Calculated properties

| formula | space group | functional | cell volume per atom [Å³/atom] |
|---|---|---|---|
| NbPb2ScO6 | Amm2, no. 38 | PBE | 14 |